Calculated properties

Compound, Space group, System, Theory, Remark, Result
rhombohedral Al₂NP, R3m, "biaxial ε_∥ = +1.2%, (0001) plane", vdW-DF-cx, -, "energy relative to the unstrained cell 2.872 meV/atom; mean in-plane stress, positive in tension 2.546 GPa"
tetragonal CoNiSi₄, P4/mmm, -2% uniaxial deformation along [001], DFT-PBE, -, "density of states within about 0.2 eV of the Fermi level 0.184 states/eV per atom; energy relative to the unstrained cell 1.925 meV/atom; uniaxial stress, positive in tension -2.390 GPa"
orthorhombic TaNbW₂Mo₂, Amm2, -, DFT (LDA), -, density of states within about 0.2 eV of the Fermi level 0.486 states/eV per atom
orthorhombic Ba₄Ti₂PtO₁₀, Cmce, -, DFT-PBEsol, doubtful, hole mass (harmonic mean over directions) 2.306 m_e